LAK on r²SCAN geometries gives an O atom (bonded to 4 In; 3.58 Å from the defect) at an O vacancy holding one H (charge -1; as H on metal; the missing O was bonded to 4 In; nearest metals In at 1.8 Å, In at 2.1 Å, In at 2.5 Å, In at 2.5 Å and Ga at 3.4 Å) in amorphous oxide with a metal composition of In:Ga:Zn = 4:1:1 (remark: such values missed their lab check; a learned potential made the glass; it may ionize in a larger cell; metals trap two of the electrons, and in HSE06 such forms are almost never as stable as charge +1) an oxygen-17 quadrupolar coupling C_Q of 1.94 MHz.
DD-RSH-CAM predicts that an interstitial Na atom in B1 PbSe (remark: a lower state may be missing; this method missed its lab check) has a highest stable charge state of 1 e and a lowest charge state that is stable of 0.00 e.